Simulation summary

Q: What does DFT-r2SCAN give for Zr5Zn4 (space group P63/mcm)?
A: The mean Bader effective charge QB of Zr is 0.98 e and the mean Bader effective charge QB of Zn is -1.23 e.

Q: What does DFT-r2SCAN give for SrPtGa2 (space group Cmcm)?
A: The mean Bader effective charge QB of Sr is 1.41 e, the mean Bader effective charge QB of Pt is -1.46 e and the mean Bader effective charge QB of Ga is 0.03 e.

Task: estimate the DFT-r2SCAN result for Fr2Au2Tl (space group C2/c).
Answer: mean Bader effective charge QB of Fr 0.70 e, mean Bader effective charge QB of Au -0.73 e and mean Bader effective charge QB of Tl 0.08 e

Task: estimate the r²SCAN+U result for K4PbNp3O12 (space group Im-3m).
Answer: mean Bader effective charge QB of K 0.87 e, mean Bader effective charge QB of Pb 1.51 e, mean Bader effective charge QB of Np 2.82 e and mean Bader effective charge QB of O -1.12 e

Q: What does r²SCAN+U give for La2NiPdO6 (space group R-3)?
A: The mean Bader effective charge QB of La is 2.16 e, the mean Bader effective charge QB of Ni is 1.36 e, the mean Bader effective charge QB of Pd is 1.43 e and the mean Bader effective charge QB of O is -1.18 e.

Q: What does DFT-r2SCAN give for CoIrGe (space group Pnma)?
A: The mean Bader effective charge QB of Co is 0.34 e, the mean Bader effective charge QB of Ir is -0.85 e and the mean Bader effective charge QB of Ge is 0.51 e.

Task: estimate the DFT-r2SCAN result for Nb8Ir (space group I4/mmm).
Answer: mean Bader effective charge QB of Nb 0.22 e and mean Bader effective charge QB of Ir -1.74 e

Task: estimate the DFT-r2SCAN result for Sc4PdZn2In (space group R-3m).
Answer: mean Bader effective charge QB of Sc 1.47 e, mean Bader effective charge QB of Pd -2.12 e, mean Bader effective charge QB of Zn -1.16 e and mean Bader effective charge QB of In -1.45 e

Task: estimate the DFT-r2SCAN result for WFeRh2 (space group I4/mmm).
Answer: mean Bader effective charge QB of W 0.88 e, mean Bader effective charge QB of Fe 0.42 e and mean Bader effective charge QB of Rh -0.65 e

Q: What does DFT-r2SCAN give for Hf2TiAl3 (space group P6_3/mmc)?
A: The mean Bader effective charge QB of Hf is 0.87 e, the mean Bader effective charge QB of Ti is 0.70 e and the mean Bader effective charge QB of Al is -0.81 e.

Q: What does r²SCAN+U give for CoP4O12 (space group P2_1)?
A: The mean Bader effective charge QB of Co is 1.92 e, the mean Bader effective charge QB of P is 3.88 e and the mean Bader effective charge QB of O is -1.45 e.

Task: estimate the r²SCAN+rVV10 result for La4GeSbS2 (space group P2/m).
Answer: mean Bader effective charge QB of La 1.60 e, mean Bader effective charge QB of Ge -1.85 e, mean Bader effective charge QB of Sb -1.62 e and mean Bader effective charge QB of S -1.47 e

Q: What does r²SCAN+rVV10 give for RbInPo2 (space group I4/mcm)?
A: The mean Bader effective charge QB of Rb is 0.76 e, the mean Bader effective charge QB of In is 0.66 e and the mean Bader effective charge QB of Po is -0.71 e.

Task: estimate the DFT-r2SCAN result for LaNi2Si2 (space group I4/mmm).
Answer: mean Bader effective charge QB of La 1.53 e, mean Bader effective charge QB of Ni -0.51 e and mean Bader effective charge QB of Si -0.26 e

Q: What does DFT-r2SCAN give for titanium monosulphide (TiS) (space group Pnma)?
A: The mean Bader effective charge QB of Ti is 1.41 e and the mean Bader effective charge QB of S is -1.41 e.

Q: What does DFT-r2SCAN give for La5MgAl4 (space group P4/mmm)?
A: The mean Bader effective charge QB of La is 1.04 e, the mean Bader effective charge QB of Mg is -0.45 e and the mean Bader effective charge QB of Al is -1.18 e.